r²SCAN+rVV10 run on Lu2C2IBr (Cm) finished: mean atomic volume = 21.5 Å³ per atom
r²SCAN run on Li3Mg4TaO8 (Cm) finished: mean atomic volume = 9.2 Å³ per atom
r²SCAN+rVV10 run on Ta7O15 (I-4m2) finished: mean atomic volume = 12.4 Å³ per atom
r²SCAN run on YPtAs (F-43m) finished: mean atomic volume = 21.4 Å³ per atom